First-principles data

Ag2Th2N2TeSe (P4/nmm) was studied in DFT-r2SCAN, where its density equals 9.01 g/cm³, its energy above competing phases equals 23 meV/atom and its cohesive energy equals 5.39 eV/atom.
Pd5As3 (P21/m) was studied in r²SCAN+rVV10, where its volume equals 16 Å³ per atom.
ZrNbMn2FeZn (C2/m) was studied in DFT-r2SCAN, where its largest atomic moment equals 3.16 μB, its magnetisation equals 0.00 T, its size of the spin polarisation at Fermi level equals 0.00 % and its lead of parallel spins over the best other order equals -70.9 meV per magnetic atom.
Within DFT-r2SCAN, Tm2FeC4 (Ibam) (remark: 4f moments left out) is found to have a net magnetic moment of 0.0 μB per atom.